First-principles data

1. NH2-functionalized (101) face of α-cristobalite SiO2 (4.9 groups/nm²), band of the rock of NH2 bonded to Hf and Si (2 modes per cell) at the reacting site after the step N-H* + Hf(NEtMe)4 → N-Hf(NEtMe)3* + HNEtMe, 1.6 nm² cell: DFT (PBEsol) (remark: not checked against measurements; one of several forms of this termination; the product may have lower forms; less sure, as it couples to atoms that were held) surface-normal component of the infrared intensity per cell 12 km/mol
2. β-Si3N4(0001) (NH2: 6.0 nm⁻², NH: 6.0 nm⁻²), band of the twist of NH2 bonded to two Si (mixed with the Mo-N stretch of N bonded to Mo and Si; one mode per cell) at the reacting site before the step N-MoF5* + NH3 → N-MoF4(NH2)* + HF (earlier: MoF6 binds at N-H and loses F as HF; one surface proton had also moved), 1.5 nm² cell: DFT (PBEsol) (remark: not checked against measurements) surface-normal component of the infrared intensity per cell 15 km/mol
3. pristine Si(001)(2×1), band of the antisymmetric Si-Cl stretch of Cl bonded to Si (one mode per cell) at the reacting site after the step SiH2Cl2(g) → SiHCl2* + H* (at neighbouring atoms of two dimers in one row (bare Ge and bare Ge)), 2.4 nm² cell: DFT (PBEsol) (remark: not checked against measurements; the product may have lower forms; rough, from few k-points) sum of the two in-plane components of the infrared intensity per cell 99 km/mol
4. NH2/H-terminated AlN(10-10) (one NH2 on each surface Al, one H on each surface N), band of the Hf-Cl stretch of Cl bonded to Hf (one mode per cell) at the reacting site after the step N-H* + HfCl4 → N-HfCl3* + HCl, 0.9 nm² cell: HSE06-D3(BJ) (remark: not checked against measurements; the product may have lower forms; less sure, as it couples to atoms that were held) surface-normal component of the infrared intensity per cell 30 km/mol